First-principles data

[PBEsol] clean Si(001)-2×1, band of the Ge-Si stretch of SiH3 bonded to Ge (mixed with the motion of the slab's own bonds; one mode per cell) at the reacting site after the step SiH4(g) → SiH3* + H* (at neighbouring atoms of two dimers in one row (bare Ge and bare Ge)), 2.4 nm² cell (remark: the product may have lower forms): avg. bond length (stretching bonds) = 2.374 Å
[r²SCAN+rVV10] α-cristobalite SiO2(101) with 4.9 single silanols per nm², band of the Si-O stretch of OH bonded to Hf and Si (mixed with the motion of the slab's own bonds; one mode per cell) at the reacting site after the step O-HfCl3* + H2S → O-HfCl2(SH)* + HCl (earlier: HfCl4 binds at O-H and loses Cl as HCl), 1.6 nm² cell (remark: the product may have lower forms): avg. bond length (stretching bonds) = 1.677 Å, bond-projected interatomic force constant in Cartesian coordinates = 18.5 eV/Å², fraction of the band's vibrational character from the assigned motion = 68 %